Calculated properties

a Si vacancy near the interface of SiO2 on 4H-SiC(11-20), 6.8 Å into the 4H-SiC from interface 2, at a site bonded to 4 C / HSE06 hybrid DFT (remark: one site in one model; this method missed its lab check) / C-13 A$_{iso}$ for the atom with the most unpaired spin in the -1 charge state 44.2 MHz